Formula & Space group & Case & Theory & Remark & E_form [eV] \\
\hline
trigonal CsPdO6I & No. 149 & neutral V_O, 27-atom host supercell, chemical potentials taken from the elemental phases & DFT (r2SCAN) & - & 1.9 \\
tetragonal Sr2MnSi2O7 & No. 113 & neutral Cu_i, 48-atom host supercell, chemical potentials taken from the elemental phases & DFT (r2SCAN) & - & 3.2 \\
tetragonal ScZrSi & No. 129 & neutral Sc_Zr, 24-atom host supercell, chemical potentials taken from the elemental phases & r2SCAN+SOC & - & 0.0 \\
monoclinic CsGaSe2 & No. 15 & neutral V_Cs, 32-atom host supercell, chemical potentials taken from the elemental phases & DFT-PBEsol & - & 3.6 \\
cubic Na2LiRhH6 & No. 225 & neutral V_Li, 40-atom host supercell, chemical potentials taken from the elemental phases & DFT (r2SCAN) & - & 3.6 \\
orthorhombic ordered In0.4Ga0.6P0.8As0.2 & No. 44 & neutral V_P (site 2 of 4), 30-atom host supercell, chemical potentials taken from the elemental phases & mBEEF & doubtful: it includes the strain energy of another functional's geometry & 2.6 \\
monoclinic Al6P5Sb & No. 5 & neutral P_Al (site 2 of 3), 36-atom host supercell, chemical potentials taken from the elemental phases & DFT (r2SCAN) & - & 3.0 \\
hexagonal tellurium trioxide & No. 182 & neutral H_i, 48-atom cell, O-rich growth conditions & MACE-MPA-0 (machine-learned potential) & - & -1.6 \\
SrZnOTe & P63mc & neutral Sr vacancy, 32-atom cell, from the pure elements & SevenNet-0 (machine-learned potential) & - & 5.1 \\
orthorhombic LiSc2NbN4 & No. 42 & neutral V_Li, 32-atom host supercell, chemical potentials taken from the elemental phases & r2SCAN+D3(BJ)-ATM & - & 3.9 \\
MgRh2ZnGa2 & P-3m1 & neutral Mg vacancy, 36-atom cell, from the pure elements & DFT (r2SCAN) & - & 0.2 \\
tetragonal ordered Mg0.25Cd0.5Zn0.25S & No. 82 & neutral Zn_Mg, 32-atom host supercell, chemical potentials taken from the elemental phases & N12 & - & 1.0 \\
trigonal ordered Ta0.5Nb0.5Co4Al & No. 156 & neutral V_Al (next to 3 Al, 12 Co and 1 Nb), 36-atom host supercell, chemical potentials taken from the elemental phases & DFT-PBEsol & - & 2.8 \\
hexagonal ordered Ta0.5Nb0.5Mo2P3 & No. 187 & neutral Mo_Ta, 48-atom host supercell, chemical potentials taken from the elemental phases & SevenNet-l3i5 (machine-learned potential) & - & 0.8 \\
Mg6CdZnO8 & Cmmm & neutral H interstitial, 32-atom cell, from the pure elements & hybrid DFT (HSE06) & doubtful: it includes the strain energy of another functional's geometry & 3.1 \\
Ir3Ni7 & C2/m & neutral Ni vacancy (site 2 of 4), 30-atom cell, Ir-rich & hybrid DFT (HSE06) & doubtful: it includes the strain energy of another functional's geometry & 2.0 \\
tetragonal CeCu2Si2 & No. 139 & neutral V_Cu, 25-atom host supercell, chemical potentials taken from the elemental phases & DFT (r2SCAN) & - & 1.2 \\
tetragonal CaRuPtSi2 & No. 119 & neutral Ca_i, 25-atom host supercell, chemical potentials taken from the elemental phases & DFT (r2SCAN) & doubtful & 5.3 \\
hexagonal ScV3B8 & No. 191 & neutral Vac_Sc, 48-atom host supercell, chemical potentials taken from the elemental phases & SCAN+rVV10 & doubtful: it includes the strain energy of another functional's geometry & 4.5 \\
BaO8Cl2 & Fddd & neutral O vacancy (2-fold site), 44-atom cell, from the pure elements & DFT (r2SCAN) & - & 0.3 \\
monoclinic ordered AlP0.8Sb0.2 & No. 8 & neutral P_i, 30-atom host supercell, chemical potentials taken from the elemental phases & hybrid DFT (HSE06) & doubtful: it includes the strain energy of another functional's geometry & 3.0 \\
hexagonal LaPt6Ge3Si & No. 187 & neutral V_Pt (4-fold site), 33-atom host supercell, chemical potentials taken from the elemental phases & DFT-PBEsol & - & 1.0 \\
tetragonal CaAg2SnS4 & No. 121 & neutral V_Ag, 32-atom host supercell, chemical potentials taken from the elemental phases & DFT-PBEsol & - & 1.1 \\
tetragonal PtAgCu3 & No. 107 & neutral Pt_Cu (next to 9 Cu and 4 Pt), 25-atom host supercell, chemical potentials taken from the elemental phases & AM05 & doubtful: it includes the strain energy of another functional's geometry & -0.1 \\
triclinic CoCr2SSe3 & No. 1 & neutral V_Se (site 3 of 3), 28-atom host supercell, chemical potentials taken from the elemental phases & PET-OMat-S (machine-learned potential) & doubtful & 2.1 \\
tetragonal ordered InP0.25As0.5Sb0.25 & No. 115 & neutral Sb_i, 32-atom host supercell, chemical potentials taken from the elemental phases & DFT-PBEsol & doubtful & 2.4 \\
Zn3Se2Te & P3m1 & neutral O interstitial, 48-atom cell, from the pure elements & SCAN+rVV10 & doubtful: it includes the strain energy of another functional's geometry & -0.6 \\
ScPd2AgGa2 & P-3m1 & neutral Pd vacancy, 36-atom cell, from the pure elements & mBEEF & doubtful: it includes the strain energy of another functional's geometry & 1.9 \\
rhombohedral Pd5Sn & No. 155 & neutral V_Sn, 24-atom cell, Sn-rich growth conditions & r2SCAN+rVV10 & - & 3.8 \\
monoclinic Li2TaO3 & No. 12 & neutral V_Ta, 36-atom host supercell, chemical potentials taken from the elemental phases & MACE-MPA-0 (machine-learned potential) & - & -2.9 \\
orthorhombic ordered Cd0.2Hg0.6Zn0.2Se & No. 44 & neutral V_Hg (site 1 of 3), 30-atom host supercell, chemical potentials taken from the elemental phases & PET-MAD-S 1.6 (machine-learned potential) & - & 2.1 \\
trigonal ordered Ta2.5Nb1.5CN & No. 156 & neutral V_Ta (site 3 of 5), 48-atom host supercell, chemical potentials taken from the elemental phases & hybrid DFT (HSE06) & doubtful: it includes the strain energy of another functional's geometry & 3.1 \\